Q: What does HSE06-D3(BJ)//r2SCAN+rVV10 give for the reaction O-Ni(acac)* + HCOOH → O-Ni(O2CH)* + Hacac (co-reactant's ligand exchange; following O-H* + Ni(acac)2 → O-Ni(acac)* + Hacac; the grafted Ni is bonded to one O and one OH of the surface) on α-cristobalite SiO2(101) with 4.9 single silanols per nm² (1.63 nm² cell) (remark: not checked against measurements)?
A: The binding energy before reaction (negative if bound) is -1.16 eV, the reaction energy with both reactants and products at infinite separation is 0.78 eV, the reaction energy for the lowest-energy site found, between separated reactants and separated products is 0.55 eV, the reaction energy from separated reactants to adsorbed products, before desorption is -0.22 eV and the ΔE_des of the gaseous product is 1.00 eV.